crystal; method; remark; result
cubic GeTe (100) on cubic ZnS (110); r2SCAN+rVV10 with HSE06 band edges; -; "VBO (GeTe − ZnS) 1.89 eV; CBO (GeTe − ZnS) -1.23 eV"
tetragonal ZnSnP2 (110) on tetragonal CdSiAs2 (110); r2SCAN+rVV10 with dielectric-dependent hybrid r2SCAN band edges; not checked against measurements; "VBO (ZnSnP2 − CdSiAs2) -0.13 eV; CBO (ZnSnP2 − CdSiAs2) 0.11 eV"
tetragonal Sr3Ti2O7 (001) on tetragonal Ga2AsP (001) [zincblende (100)]; r2SCAN+rVV10 with HSE06 band edges; -; "VBO (Sr3Ti2O7 − Ga2AsP) -2.67 eV; CBO (Sr3Ti2O7 − Ga2AsP) -0.98 eV"
monoclinic CaGa4O7 (100) on α-CdP2 (010); r2SCAN+rVV10 with HSE06 band edges; -; "VBO (CaGa4O7 − CdP2) -2.65 eV; CBO (CaGa4O7 − CdP2) -0.29 eV"